{"formula": "MgRuGa (110) surface", "sg": "I4mm, no. 107", "case": "13.5 Å film", "xc": "HSE06", "density of states within about 0.2 eV of the Fermi level [states/eV per atom]": 0.333}
{"formula": "SrCa2Pd2 (100) surface", "sg": "P4/mbm, no. 127", "case": "7.9 Å film", "xc": "r2SCAN+SOC", "remark": "doubtful", "density of states within about 0.2 eV of the Fermi level [states/eV per atom]": 0.388}